Calculated properties

At the r2SCAN+rVV10 level, a TaIr3(111)/Nb2O5(100) stack (remark: this method failed a lab check: work of separation) shows a W_sep of 2.22 J/m2.